According to PBEsol, Cr3KO8 (space group C2/m) (+2% strain applied along the [001] axis) has a theoretical band gap of 0.29 eV.

At the GW (G0W0@PBE) level, WMoS3Se (space group P3m1) (-2.25% biaxial strain in the (0001) plane) (remark: doubtful) shows a theoretical band gap of 2.11 eV.

According to PBE, AlCoMnSi (space group F-43m) (+1.5% strain applied along the [111] axis) has a theoretical band gap of 0.00 eV.

According to r2SCAN, KBiO2 (space group R-3m) has a theoretical band gap of 1.19 eV.

According to HSE06@PBE, calcium tellurate (CaTeO4) (space group P6_222) has a theoretical band gap of 4.22 eV.

At the PBEsol level, NaBiH6 (space group R-3) (+1.5% biaxial strain in the (0001) plane, other dimensions held) shows a theoretical band gap of 0.00 eV.

At the LDA level, ordered MoSe1.75Te0.25 (space group Cm) (-1% strain applied along the [001] axis) shows a theoretical band gap of 0.77 eV.

When GaP (phase not stated) is measured, the band gap is 2.24 eV (indirect, approximate). According to WC, GaP (space group R-3m) has a theoretical band gap of 0.68 eV.